Computed values

We ran r²SCAN-D4//PBE0-D3(BJ) on gaseous IrF3 and found that its ΔE(BS singlet − triplet) is 33.3 kJ mol⁻¹. When gaseous MoHCl3(PMe3)2 is calculated with r²SCAN-D4//PBE0-D3(BJ), the ΔE(BS singlet − triplet) is 27.7 kJ mol⁻¹. When gaseous TiMe2 is calculated with r²SCAN-D4//PBE0-D3(BJ), the ΔE(BS singlet − triplet) is 33.8 kJ mol⁻¹. We ran ωB97M(2)//PBE0-D3(BJ) on gaseous IrHF4 (remark: spin-orbit coupling is treated only roughly; a ground state's spin is unsure) and found that its ΔE(BS singlet − triplet) is 3.5 kJ mol⁻¹. When gaseous [Mo(OEt)5]2 is calculated with ωB97M(2)//PBE0-D3(BJ) (remark: a ground state's spin is unsure), the ΔE(BS singlet − triplet) is -0.3 kJ mol⁻¹. When gaseous NbI3 is calculated with PBE0-D3(BJ), the ΔE(BS singlet − triplet) is 26.7 kJ mol⁻¹. When gaseous [MoCl5]2 is calculated with r²SCAN-D4//PBE0-D3(BJ) (remark: a ground state's spin is unsure), the ΔE(BS singlet − triplet) is 0.9 kJ mol⁻¹. We ran ωB97M-V//PBE0-D3(BJ) on gaseous CrBr4 and found that its ΔE(BS singlet − triplet) is 60.5 kJ mol⁻¹. When gaseous NbCl3 is calculated with PBE0-D3(BJ), the ΔE(BS singlet − triplet) is 22.2 kJ mol⁻¹. When gaseous IrHCl2 is calculated with r²SCAN-D4//PBE0-D3(BJ), the ΔE(BS singlet − triplet) is 21.5 kJ mol⁻¹. We ran ωB97M(2)//PBE0-D3(BJ) on gaseous [VPh4]2 (remark: a ground state's spin is unsure) and found that its ΔE(BS singlet − triplet) is 0.2 kJ mol⁻¹. When gaseous MoOF2 is calculated with r²SCAN-D4//PBE0-D3(BJ), the energy of the broken-symmetry singlet relative to the triplet is 17.6 kJ/mol. When gaseous IrHBr2 is calculated with ωB97M(2)//PBE0-D3(BJ), the ΔE(BS singlet − triplet) is 18.4 kJ mol⁻¹. When gaseous CrO2 is calculated with r²SCAN-D4//PBE0-D3(BJ), the ΔE(BS singlet − triplet) is 20.9 kJ mol⁻¹. When gaseous [V(OiPr)4]2 is calculated with ωB97M(2)//PBE0-D3(BJ) (remark: a ground state's spin is unsure), the ΔE(BS singlet − triplet) is 0.2 kJ mol⁻¹. When gaseous NiCl2(AsH3) is calculated with ωB97M(2)//PBE0-D3(BJ), the ΔE(BS singlet − triplet) is 8.4 kJ mol⁻¹.